{"formula": "CaRhO3", "sg": "Cmcm", "xc": "PBEsol", "spin-resolved plasma frequency (majority channel) [eV]": 0.20, "majority-spin electronic density of states N_↑(E_F) [per eV per atom]": 0.036, "λ (majority spin)": 0.024, "majority-spin transport electron-phonon coupling constant": 0.025, "spin-resolved plasma frequency (minority channel) [eV]": 1.9, "minority-spin density of states at the Fermi level [per eV per atom]": 0.33}